Task: estimate the r²SCAN+rVV10 result for an Al interstitial defect (Al_i) in 2H-MoTe2.
Answer: nearest-neighbor Al-Mo distance (charge state -1) 2.40 Å